Computed values

We ran HSE06 + Boltzmann transport with a constant mean free path on SrTl2 (P63/mmc) (structure optimized with r2SCAN) (remark: the same calculation in r2SCAN missed its lab check) and found that its 1/(e·abs(mean RH)) at 295 K is 0.218 ×10²² cm⁻³ and its 295 K Hall mobility per nm of MFP is 6.35 cm2/V·s. When the B interstitial at the coincidence-lattice interface between Al3Sc(111) and N-terminated TiN(111) (solute coverage 1 atom per 0.87 nm², 1:4 coincidence cell, 0° rotation, TiN strained -3.4% and -3.4%) is calculated with RPBE (remark: not checked against measurements; an idealized interface, with no sites tried inside the TiN), the interstitial segregation energy from bulk Al3Sc at the lowest-energy segregation site (negative if exothermic) is 0.13 eV. We ran CCSD(T)//PBE0-D3(BJ) on the gas-phase reaction NbH(NMe2)4 → Nb(NMe2)3 + HNMe2 (remark: not checked against measurements) and found that its reaction enthalpy ΔHr at T = 298 K is 179.8 kJ mol⁻¹. When an O atom (bonded to 3 In and 1 Ga; 2.73 Å from the defect) at an O vacancy (charge 0; the missing O was bonded to 1 In and 2 Ga; nearest metals Ga at 1.6 Å, Ga at 1.6 Å, In at 2.1 Å, Zn at 3.2 Å and In at 3.2 Å) in amorphous 2:1:1 indium-gallium-zinc oxide is calculated with r²SCAN (remark: not checked against measurements; a learned potential made the glass; with the core hole its sign may differ), the O 1s binding energy shift in the initial-state approximation, relative to the O mean in the pristine film is 0.13 eV and the defect-induced initial-state shift in the O 1s binding energy of the same atom is -0.05 eV. We ran DD-PBE0 on interstitial H in non-crystalline InGaZnO4 (sample #4 (168 atoms), Fermi level at the CBM, relative to ½H2) (remark: a learned potential made the glass; not checked against measurements; includes a lasting rearrangement of the glass) and found that its formation energy of the charge -1 defect at its most stable site as an OH group with two electrons trapped alongside is -0.27 eV. We ran r²SCAN on a Zn atom (bonded to 3 O; to 4 O without the defect; 2.20 Å from the defect) at an O vacancy (charge 0; the missing O was bonded to 1 Ga and 2 Zn; nearest metals Zn at 1.6 Å, Ga at 1.6 Å, Zn at 2.2 Å, Zn at 2.6 Å and Ga at 3.3 Å) in amorphous 1:3:6 indium-gallium-zinc oxide (remark: not checked against measurements; a learned potential made the glass; with the core hole its sign may differ) and found that its Zn 1s binding energy shift in the initial-state approximation, relative to the Zn mean in the pristine film is 0.94 eV and its defect-induced initial-state shift in the Zn 1s binding energy of the same atom is 1.03 eV. We ran r²SCAN on Rh incorporated on the Hf sublattice in monoclinic HfO2 (P21/c) (spin state with total moment 2 μB for defect charge +1 and 1 μB for defect charge 0) (remark: the spin is unsure; such energies were too low in their lab check) and found that its Eem for electron capture at q = +1 (vertical, if radiative) is 3.38 eV. We ran harmonic transition-state theory on rev-vdW-DF2 on the reaction Ir(MeCp)(chd)* → Ir(chd)* + (MeCp)* on Ir(111) (chd: 1,3-cyclohexadiene) (remark: this method missed its lab check on barriers; the path may rise further; only an estimate, as no saddle converged) and found that its decadic logarithm of the forward rate coefficient in s⁻¹ at 200 °C is 9.7, its decadic logarithm of the forward rate coefficient in s⁻¹ at 300 °C is 10.1, its decadic logarithm of the forward rate coefficient in s⁻¹ at 400 °C is 10.4, its base-10 logarithm of the per-site reverse rate constant in s⁻¹ at 300 °C and unit coverages is -15.3 and its base-10 logarithm of the reactive sticking coefficient at 300 °C is 0.0.